| crystal | case | theory | remark | result |
|---|---|---|---|---|
| Si(110) surface with its remaining dangling bonds terminated by H | reaction GeH4(g) → GeH3* + H* (dissociative adsorption) at two bonded surface atoms (bare Si and bare Si), 1.25 nm² cell | HSE06-D3(BJ)//r²SCAN+rVV10 with a CCSD(T) cluster correction | not checked against measurements | adsorption energy prior to reaction, negative for binding -0.34 eV; reaction energy from separated reactants to product -2.53 eV |
| a-SiO2 with 4.1 OH/nm² | reaction O-H* + SiMe3Cl → O-SiMe3* + HCl (first ligand exchange), 1.45 nm² cell | ωB97M-V//r²SCAN+rVV10 | not checked against measurements; one patch of a glass that a learned potential made; the reference surface relaxed to a lower form | adsorption energy prior to reaction, negative for binding -0.84 eV; ΔE_rxn from the separated reactants to the separated products -0.28 eV; reaction energy at the most stable site found, from separated reactants to separated products -0.35 eV; energy change from separated reactants to products still adsorbed on the surface -0.56 eV; E_des (product) 0.28 eV |